First-principles data

formula	space group	case	functional	remark	result
Mg4Ag3In	P4/mmm	neutral V_{In} defect, 64-atom host supercell	HISS	-	density of states within about 0.4 eV of the Fermi level 0.221 states/eV per atom
Co2NiCu	P3m1	neutral Ni-on-Cu antisite, 36-atom cell	SCAN+rVV10	-	density of states within about 0.4 eV of the Fermi level 0.711 states/eV per atom; spin polarisation near the Fermi level -56.69 %; net spin moment of the cell 38.43 μB; largest spin moment on one atom 1.836 μB
Hf2RuRh	Fm-3m	-	optB88-vdW	-	density of states within about 0.4 eV of the Fermi level 0.743 states/eV per atom
Ca2Ag5Zn2	P4/mmm	Cd_{Zn} defect, substitution level 1/8	DFT-PBEsol	-	density of states within about 0.4 eV of the Fermi level 0.385 states/eV per atom
Sc3Ga	Pm-3m	Si_{Ga} defect, 25% Si-doped	DFT-HSE06	-	density of states within about 0.4 eV of the Fermi level 1.087 states/eV per atom
Nb4RuRhAl6	P-3m1	-	MS1	doubtful: the average over energy may be far from the value at the Fermi level itself, and can even change the other way	density of states within about 0.4 eV of the Fermi level 0.580 states/eV per atom
TaS2 (tantalum disulfide)	R-3m	Sc_{Ta} defect, 25% Sc-doped	rVV10	-	density of states within about 0.4 eV of the Fermi level 0.340 states/eV per atom
NbW3S6Se2	Imm2	Sb substituting for Se, 1 in 4	HSE06+D3(BJ)	-	density of states within about 0.4 eV of the Fermi level 0.284 states/eV per atom
Sc4ZnPt7	Imm2	middle pair	DFT-HSE06	-	density of states within about 0.4 eV of the Fermi level 0.231 states/eV per atom
Cu3Sn	P63/mmc	-	DFT (LDA)	-	density of states within about 0.4 eV of the Fermi level 0.273 states/eV per atom
La2AgAu3Sn4	P-4m2	neutral Sn vacancy (site 1 of 3), 30-atom cell	DFT-r2SCAN	-	density of states within about 0.4 eV of the Fermi level 0.362 states/eV per atom
B2 PdCu	Pm-3m	Mg substituting for Pd, 25% Mg	DFT-r2SCAN	-	density of states within about 0.4 eV of the Fermi level 0.308 states/eV per atom
Ti2Mo2S7Te	P3m1	Zr_{Ti} defect (3-fold site), substitution level 1/8	DFT (LDA)	-	density of states within about 0.4 eV of the Fermi level 0.376 states/eV per atom; spin polarisation near the Fermi level 7.26 %; net spin moment of the cell 2.046 μB; largest spin moment on one atom 0.519 μB
indium antimonide-IV	Cmcm	-	DFT-r2SCAN	-	density of states within about 0.4 eV of the Fermi level 0.309 states/eV per atom
rocksalt indium monotelluride	-	Sb_{In} defect, 6.25% Sb-doped	DFT-r2SCAN	doubtful: the k-mesh, or the interpolation on it, may be too coarse	density of states within about 0.4 eV of the Fermi level 0.434 states/eV per atom
Ba3Ca	Fm-3m	-	DFT-PBEsol	-	density of states within about 0.4 eV of the Fermi level 1.520 states/eV per atom